Computed values

Task: estimate the HSE06 result for Ni replacing Zr in ferroelectric orthorhombic O₂Zr.
Answer: minimum Ni–O interatomic distance in charge state +2 1.80 Å, distance of the Ni atom from the lattice site, charge +2 0.57 Å, minimum Ni–O interatomic distance in charge state -1 1.92 Å, distance of the Ni atom from the lattice site, charge -1 0.36 Å, minimum Ni–O interatomic distance in charge state -2 2.02 Å and distance of the Ni atom from the lattice site, charge -2 0.31 Å

Q: What does r2SCAN+rVV10 give for a C atom (bonded to 3 H and Si; one of 6 alike) of intact adsorbed SiMe3(NHSiMe3) on hydroxylated monoclinic HfO2(-111), with 2.3 terminal OH and 2.3 bridging OH per nm² (coverage 0.76 per nm²)?
A: The r(C-H) is 1.09 Å, the r(C-Si) is 1.88 Å and the z − z(top heavy atom of the adsorbate-free surface) is 3.2 Å.